Compound	System	Method	Remark	Segregation energy relative to the equivalent site in bulk RuAl (negative if bound), most stable site [eV]
S substituting for Al at the Σ7 (321)[-111] symmetric tilt grain boundary in CsCl-type RuAl	1.0 solute atoms per nm²	r2SCAN	not checked against measurements	-0.90